Calculations on the reaction B-O-H* + Ti(OMe)4 → B-O-Ti(OMe)3* + MeOH (next cycle's ligand exchange; following O-H* + BCl3 → O-BCl2* + HCl and then O-BCl2* + H2O → O-BCl(OH)* + HCl and then O-BCl(OH)* + H2O → O-B(OH)2* + HCl; the grafted B is bonded to one O of the surface) on hydroxylated α-cristobalite SiO2(101) (single silanols, 4.9 OH/nm²) (1.63 nm² supercell) with r2SCAN+rVV10 yield a TS bond length of the new H-O bond of 1.22 Å, a TS bond length of the new Ti-O bond of 2.23 Å, a TS bond length of the scissile O-H bond of 1.19 Å, a TS bond length of the scissile Ti-O bond of 2.02 Å and a lower limit of the transition-state imaginary vibrational frequency of 668 1/cm.
With r2SCAN+rVV10, we obtain for the reaction O-H* + Sn(OMe)4 → O-Sn(OMe)3* + MeOH (first ligand exchange) on hydroxylated (010) surface of β-Ga2O3 with terminal and bridging OH densities of 5.8 and 5.8 nm⁻², respectively (1.37 nm² surface cell) a d(H–O) at the TS (bond formed) of 1.18 Å, a d(Sn–O) at the TS (bond formed) of 2.13 Å, a TS bond length of the O–H bond that is cleaved of 1.25 Å, a TS bond length of the Sn–O bond that is cleaved of 2.17 Å and a lower limit of the transition-state imaginary frequency of 301 1/cm.